formula	case	method	remark	adsorption energy of the intact molecule, negative when bound [eV]
clean tungsten (110) surface	HfI4 adsorbed on a full inhibitor layer of trimethoxy(propyl)silane (bound by Si(nPr)(OMe)3 → SiC5H13O2* + CH2O* + ½ H2; 2.0 per nm²), slab cell with a surface area of 1.48 nm²	r2SCAN+rVV10	not checked against measurements	-0.72
clean ruthenium (0001) surface	RuO4 adsorbed on a full inhibitor layer of C6H6 (bound by C6H6 → C6H6*; 2.5 per nm²), slab cell with a surface area of 1.57 nm²	optB88-vdW//r2SCAN+rVV10	not checked against measurements	-1.71
amorphous TiO2 with 4.1 OH per nm²	H2O adsorbed on a full inhibitor layer of bis(dimethylamino)dimethylsilane (bound by SiMe2(NMe2)2 + H* → SiC4H12N* + C2H7N; 2.0 per nm²), 1.46 nm² cell	rev-vdW-DF2//r2SCAN+rVV10	r2SCAN+rVV10 missed its lab check on layers' densities and losses; one patch of a glass that a learned potential made	-0.62
a-Si3N4 with an areal density of 4.3 per nm² for NH2 and 4.3 per nm² for NH	triethylaluminium adsorbed, slab cell with a surface area of 1.16 nm²	optB88-vdW//r2SCAN+rVV10	not checked against measurements; one patch of a glass that a learned potential made; the slab has a lower form	-1.88
amorphous SiO2 with 4.1 OH per nm²	tricarbonyl(2,3-dimethylbutadiene)ruthenium adsorbed on a full inhibitor layer of trimethoxy(propyl)silane (bound by Si(nPr)(OMe)3 + H* → SiC5H13O2* + CH4O; 2.8 per nm²), 1.45 nm² cell	HSE06-D3(BJ)//r2SCAN+rVV10	not checked against measurements; one patch of a glass that a learned potential made; the slab has a lower form	-0.61
amorphous HfO2 surface with an OH density of 6.7 nm⁻²	bis(ethylcyclopentadienyl)ruthenium adsorbed on a full inhibitor layer of 3-hexyne (bound by hexyne + H* → C6H11*; 2.5 per nm²), slab cell with a surface area of 1.19 nm²	optB88-vdW//r2SCAN+rVV10	not checked against measurements; one patch of a glass that a learned potential made	-0.98
clean molybdenum (110) surface	tricarbonyl(trimethylenemethane)ruthenium adsorbed on a full inhibitor layer of bis(dimethylamino)dimethylsilane (bound by SiMe2(NMe2)2 → SiC6H17N2* + ½ H2; 2.0 per nm²), slab cell with a surface area of 1.54 nm²	optB88-vdW//r2SCAN+rVV10	not checked against measurements; it binds more strongly between the inhibitors	-0.60
clean TiN(100) surface	RuO4 adsorbed on a full inhibitor layer of butylamine (bound by BuNH2 → C4H10N* + ½ H2; 5.6 per nm²), slab cell with a surface area of 1.78 nm²	optB88-vdW//r2SCAN+rVV10	not checked against measurements	-2.16
clean copper (111) surface	MoCl5 adsorbed on a full inhibitor layer of pyridine (bound by pyridine → C5H4N* + ½ H2; 4.7 per nm²), slab cell with a surface area of 1.48 nm²	rev-vdW-DF2//r2SCAN+rVV10	not checked against measurements; the adsorbed precursor is ionized, so this holds only at about one per cell	-2.05
amorphous Al2O3 surface with an OH density of 7.2 nm⁻²	bis(ethylcyclopentadienyl)ruthenium adsorbed, slab cell with a surface area of 1.11 nm²	HSE06-D3(BJ)//r2SCAN+rVV10	not checked against measurements; includes a surface proton's move; one patch of a glass that a learned potential made; the slab has a lower form	-1.28